trigonal Al3Ga5Se8 (#156)
functional: PBE+D3(BJ)
lattice constant a: 3.756 Å
lattice constant c: 32.02 Å
density: 4.505 g/cm³
mean distance to the nearest neighbour: 2.464 Å

CuBr, sheet
functional: PET-OMat-S (machine-learned potential)
formation energy: -0.36 eV/atom